| compound | space group | case | method | remark | Q_eff ∥ c (300 °C, Pd antisite-vacancy pair, formation + migration) [eV] |
|---|---|---|---|---|---|
| Pd2Si (palladium silicide) | P-62m, no. 189 | Pd excess of 0.2 at.% | PBEsol + dilute-defect thermodynamics | the same calculation in r2SCAN missed its lab check on diffusion in compounds; may not be converged with the cell's size; the crystal distorts easily, so it may depend on the cell | 0.72 |